{"compound": "α-Al2O3", "space_group": "R-3c", "system": "C on Al's site next to a vacancy of Al, charge +3, spin 5/2, about C1 symmetry, nucleus: C with 3 O at 1.28 to 1.29 Å, part of the defect, 6.48 Å from the atom with the most spin", "method": "DD-PBE0 on HSE06 geometries", "carbon-13 contact hyperfine coupling [MHz]": 0.01, "¹³C anisotropic hyperfine parameter b (A∥ = a + 2b) [MHz]": 0.21, "atomic spin population (Voronoi partitioning) [electrons]": 0.000}
{"compound": "4H-SiC", "space_group": "P63mc", "system": "C on Si's site next to interstitial H, 4H polytype, charge 0, spin 1/2, on the hexagonal site of Si, about Cs symmetry, nucleus: C with 4 Si at 1.88 to 1.89 Å, 4.35 Å from the atom with the most spin, mean of 2 alike", "method": "r2SCAN on HSE06 geometries", "remark": "in a test radical the isotropic part was over 25% off the all-electron value", "carbon-13 contact hyperfine coupling [MHz]": 21.0, "¹³C anisotropic hyperfine parameter b (A∥ = a + 2b) [MHz]": 1.67}
{"compound": "C", "space_group": "Fd-3m", "system": "O on C's site next to a vacancy of C, charge -1, spin 3/2, about Cs symmetry, nucleus: C with 3 C at 1.49 to 1.50 Å, 4.23 Å from the atom with the most spin, mean of 3 alike", "method": "DD-PBE0 on HSE06 geometries", "remark": "the ground state is unsure", "carbon-13 contact hyperfine coupling [MHz]": 87.6, "¹³C anisotropic hyperfine parameter b (A∥ = a + 2b) [MHz]": 18.4, "atomic spin population (Voronoi partitioning) [electrons]": 0.516}
{"compound": "diamond cubic Si", "space_group": "Fd3̄m", "system": "Crᵢ-C_{Si}, charge 0, spin 2, about Cs symmetry, nucleus: C with 3 Si at 1.91 to 1.94 Å and 1 Cr at 2.08 Å, part of the defect, 2.08 Å from the atom with the most spin", "method": "DD-PBE0 on HSE06 geometries", "remark": "rough, as it's sensitive to the k-mesh", "carbon-13 contact hyperfine coupling [MHz]": -7.71, "¹³C anisotropic hyperfine parameter b (A∥ = a + 2b) [MHz]": -1.77}